First-principles data

In experiments on undoped ZnTe (F-43m), the band gap is 2.26 eV (298 K). Within DD-RSH-CAM, a S dopant on a Te site (S_Te) in zinc-blende ZnTe (12.5% S) is found to have a theoretical widest gap near the Fermi level of 1.875 eV and a theoretical gap between filled and empty levels of 1.875 eV.

Within DFT (LDA), a (11-20)-oriented Au2GeSb surface (R-3m) (5.9 Å film) (remark: doubtful: it includes the strain energy of another functional's geometry) is found to have a surface energy of 0.84 J/m².

Co2VSi3 (R3m) was studied in v2-sregTM, where its density of states within about 0.4 eV of the Fermi level equals 0.487 states/eV per atom.

A nanosheet of NiPtS4 (P2/m) (1 layer) was studied in N12-SX (remark: doubtful: this k-mesh is coarse for a metal), where its electron affinity equals 5.13 eV.

Within r2SCAN+rVV10, a (110)-oriented CrNb surface (Pm-3m) (4.3 Å film) is found to have a work function of 4.52 eV.

Within MEAM (force field), Co3Fe4 (R-3m) is found to have a lowest optical phonon at the zone centre (negative if imaginary) of 148.3 cm⁻¹.

Within rVV10, a neutral interstitial H atom (H_i) in BiSF (Pnma) (24-atom cell, from the pure elements) is found to have a formation energy of 1.28 eV.

Within DFT (r2SCAN), a (10-10)-cut slab of Au6Ca2Sb (about 11 Å thick (on the ordered crystal's own axes), with Ag for the outermost Au) is found to have a work function of 3.63 eV.

Bi3In4Sb (I4mm) was studied in OFR2, where its volume equals 29.5 Å³ per atom.

A neutral Au vacancy (6-fold site) in SrPdAu4 (P-6m2) (36-atom cell) was studied in DFT (r2SCAN), where its mean outward shift of the defect site's first shell of neighbours equals -0.065 Å and its largest shift of a host atom equals 0.185 Å.

a (001)-oriented MoTa3 surface (Pmma) (9.2 Å film) was studied in DFT (PBEsol), where its surface energy equals 2.70 J/m².

ordered AgAl0.25Ga0.75Te2 (P1) was studied in DFT (PBEsol), where its volume equals 28.9 Å³ per atom.

SnGaPtBaGe (Aem2) was studied in DFT (LDA), where its density of states within about 0.4 eV of the Fermi level equals 0.365 states/eV per atom.

Within WC, AlCo3 (Fm-3m) is found to have a density of states within about 0.2 eV of the Fermi level of 1.163 states/eV per atom, a mean Fermi velocity of 2.230 10⁵ m/s, a spin polarisation near the Fermi level of -63.47 % and a largest spin moment on one atom of 1.689 μB.

Within optB88-vdW, a W dopant on a Mo site (W_Mo) (site 3 of 3) in a sheet of ReMo3TaS10 (1 in 6) is found to have a theoretical widest gap near the Fermi level of 0.707 eV and a theoretical gap between filled and empty levels of 0.707 eV.

Zn3Cu2Ag (P4/mmm) was studied in hybrid DFT (HSE06), where its theoretical band gap equals 0.00 eV.

Within DFT (PBEsol), the (101) surface of Co5CuGa4 (P4/mmm) (11.1 Å film) is found to have a density of states within about 0.2 eV of the Fermi level of 0.798 states/eV per atom, a spin polarisation near the Fermi level of -40.26 % and a largest spin moment on one atom of 1.632 μB.

Within hybrid DFT (HSE06), CaGe2P2 (R-3m) is found to have a theoretical band gap of 0.00 eV.

SrHI (P4/nmm) was studied in rev-vdW-DF2, where its theoretical band gap equals 3.24 eV.

Within SevenNet-l3i5 (machine-learned potential), the (010) surface of Fe5Ir (Cmmm) (17.3 Å film) is found to have a surface energy of 3.59 J/m².

Within DFT (r2SCAN), PbZnPt3Sb (Amm2) is found to have a formation energy of -0.40 eV per atom.

In experiments on bulk ScSi (Cmcm), the band gap is 0 eV (metallic, no gap). a (001)-oriented scandium monosilicide surface (Pnma) (5.3 Å film) was studied in WC, where its theoretical band gap equals 0.00 eV.

A Pb dopant on a Pd site (Pb_Pd) in Pd2Ta (Immm) (1 in 18) was studied in BEEF-vdW, where its density of states within about 0.4 eV of the Fermi level equals 0.550 states/eV per atom.

Within HISS, the (111) surface of Li2PtH6 (Fm-3m) (7.6 Å film) is found to have a theoretical smallest direct gap of 5.366 eV.